Computed values

clean NiAl(110), C atom (in C2H3O; bonded to O and C, and to Ni of the surface) of reacted acetic acid (split into C2H3O (on Al and Ni) and OH (on Al and Ni)), coverage 1.08 × 10¹⁴ cm⁻²
functional: r2SCAN ΔSCF on r2SCAN+rVV10 geometries
remark: not checked against measurements; other products may be lower
core-level C 1s binding-energy shift (relative to C bonded to 2 O and C in gaseous AcOH, after adding the adsorbate-free surface's work function): -5.18 eV
initial-state part of the C 1s shift (relative to C bonded to 2 O and C in gaseous AcOH, after adding the adsorbate-free surface's work function): -0.04 eV
final-state (screening) part of the C 1s shift (relative to C bonded to 2 O and C in gaseous AcOH, after adding the adsorbate-free surface's work function): -5.14 eV